Calculated properties

| crystal | space group | functional | volume [Å³/atom] |
|---|---|---|---|
| In2Bi3Sb | P-6m2, no. 187 | r2SCAN meta-GGA | 30.5 |
| Li2IrI5Br | Cm | rVV10 | 30.5 |